Compound & Case & Theory & Remark & Result \\
\hline
first transition state in the aqueous oxidation of the Si-Ge bond of Si(GeH3)2(OH)-GeH3 (a cluster model of SiGe) by H2O2 & 3 further explicit waters, etchant at 1 mol/L, multistep oxidation; at this point: Si-O forms and H transfer & B3LYP-D4/C-PCM & - & distance between the central Si and the leaving Ge 2.410 Å; imag. freq. (abs. value) 426 cm^-1; incipient Si–O bond length 2.009 Å; angle between the forming bond and the leaving-group bond 85 deg \\
N on O's site in amorphous InGaZnO4 (cooled at 270 K/ps) & at an O site originally bonded to Ga at 1.90 Å, Zn at 1.98 Å, Zn at 2.05 Å, In at 2.19 Å & HSE06 (relaxed in HSE06) & a learned potential made the glass; not checked against measurements, and a related check on crystals missed; one site in one model & effective electron–electron correlation energy U -0.05 eV \\
Ag + OH dissociation channel of the isolated Ag(OH) molecule & - & CCSD(T)//ωB97X-D3(BJ) & not checked against measurements & bond dissociation energy (BDE) at 0 K 2.39 eV \\
bare TiN(100) surface & bis(tert-butylimido)bis(dimethylamido)molybdenum adsorbed on a full inhibitor layer of butanethiol (bound by BuSH → C4H9S* + ½ H2; 5.6 per nm²), less one molecule per cell,, 1.78 nm² periodic slab, gas held at 10 Pa & transition-state theory on r2SCAN+rVV10 & not checked against measurements; its electronic state is in doubt; the reference layer relaxed to a lower form; with estimated vibrations & log10(equilibrium coverage) of the molecularly adsorbed species at 250 °C, as a fraction of sites and with reactions neglected -9.7 \\